Q: What does r2SCAN+rVV10 give for the etch step *IrO2 + *O → IrO3(g) (the Ir is an adatom, and takes O from the terrace) on Ir(111) + 3.9 O nm⁻² (terrace) (simulation cell with a 1.02 nm² cross-section parallel to the surface) (remark: its electronic state is in doubt)?
A: The Ir-O separation at the saddle point (bond formed in the reaction) is 2.27 Å, the Ir-O interatomic distance at the saddle point, shorter of two bonds the reaction breaks is 2.00 Å, the r‡(Ir-O), longer of two cleaved bonds is 2.44 Å and the lower bound on the magnitude of the transition-state imaginary frequency is 232 cm⁻¹.